Computed values

At the PBEsol level, Ca_Hf in HfNi2Si2 (I4/mmm, No. 139) (1 in 5) shows an energy of substitution of 0.90 eV. According to TM, Ge_Al (site 2 of 3) in MoAl5 (P6322, No. 182) (1 in 30) (remark: doubtful: it includes the strain energy of another functional's geometry) has an energy of substitution of 0.24 eV. At the PBEsol level, Cd_Zn (next to 2 Ga and 1 Zn) in Ba3Zn4Ga2 (C2/m, No. 12) (1 in 12) shows an energy of substitution of -0.13 eV. At the HSE06 level, P substituting for As (site 2 of 2) in La6GeAs3S2 (P-1) (1 in 9) (remark: doubtful: it includes the strain energy of another functional's geometry) shows an energy of substitution of 0.00 eV.